| crystal | symmetry | case | experiment | theory | remark | result |
|---|---|---|---|---|---|---|
| tetragonal VHfN2 | P4/mmm, no. 123 | uniaxial strain ∥ [100]: -1.2% | - | DFT (PBE) | not the ground state | lattice parameter c 4.397 Å; crystallographic density Dx 10.18 g/cm^3; average nearest-neighbor distance 2.185 Å; minimum distance from V to its nearest neighbors 2.185 Å; maximum first-shell bond length around vanadium 2.198 Å; mean transverse strain ε_trans 0.298 % |
| tetragonal LiOH (anhydrous lithium hydroxide) | P4/nmm, no. 129 | uniaxial strain ∥ [100]: +1.5% | unstrained LiOH (P4/nmm): density 1.46 g/cm³; unstrained LiOH (tetragonal, P4/nmm): a = 3.549, c = 4.334 Å (single crystal, single-crystal neutron diffraction) | PBE+D3(BJ) | - | lattice parameter c 4.034 Å; crystallographic density Dx 1.583 g/cm^3; average nearest-neighbor distance 1.294 Å; mean transverse strain ε_trans -0.462 % |